DFT results

formula  symmetry  observed  method  formation energy [eV per atom]
ZrCu4Ag  F-43m  -  DFT-r2SCAN  -0.2
InTlCl₂  #225  -  r²SCAN+rVV10  -1.1
GaTaB  #63  -  DFT-r2SCAN  -0.4
Ga₆ZnNi₄Ge₂  #166  -  DFT-r2SCAN  -0.2
PdAcH₃  #221  -  DFT-r2SCAN  -0.5
Ni2Si  Pnma  formation enthalpy -33.6 kcal/mol (298 K)  DFT-r2SCAN  -0.5
Sc₃Sb₂Se  #71  -  r²SCAN+rVV10  -1.4
SnGe₂As₄  #82  -  r²SCAN+rVV10  0.0
Li4ZnTeO6  C2  -  DFT-HSE06  -1.8
NiAs-type ScTe  -  -  r²SCAN+rVV10  -1.4
Ti2V2O7  C2/m  -  r²SCAN+U  -2.9
Re₃N  #187  -  DFT-r2SCAN  -0.1
Ta₄BaO₁₁  #182  -  DFT-r2SCAN  -3.2
MgBi₂O₄  #166  -  r²SCAN+rVV10  -1.4
AlOsTi₂  #51  -  DFT-r2SCAN  -0.6
Ta2Se  P4/nmm  -  DFT-r2SCAN  -0.5
Ba₄SbI₅  #12  -  HSEsol  -1.8
NbAg3Po4  P-43m  -  r²SCAN+rVV10  0.0
AgAu₇Se₈O₂₄  #2  -  optB86b-vdW  -0.5
Zr₃C₂Bi₂  #164  -  DFT-r2SCAN  -0.8
W₃Ta  #223  -  DFT-r2SCAN  0.1
SnZr₂O₅  #4  -  DFT-r2SCAN  -3.1
Co₄Si₃P  #146  -  DFT-r2SCAN  -0.4
HfF4  R3m  HfF4 (C2/c): formation enthalpy -1932 kJ/mol  r²SCAN+rVV10  -4.0
LiNb2S4  Pnnm  -  r²SCAN+rVV10  -1.4
Ta₂SiB₂  #59  -  DFT-r2SCAN  -0.7
CuI  Pnma  CuI (marshite, F-43m): formation enthalpy -67.8 kJ/mol (298 K)  DFT-r2SCAN  -0.2
TiClF₃  #88  -  DFT-r2SCAN  -3.1
Gd₃KO₂NBr₃  #69  -  r²SCAN+rVV10  -2.6
Rb₈H₃S  #166  -  r²SCAN+rVV10  -0.4
VLi₂O₃  #12  -  r²SCAN+U  -2.5
Ba₂Sr₂O₇  #123  -  DFT-HSE06  -2.0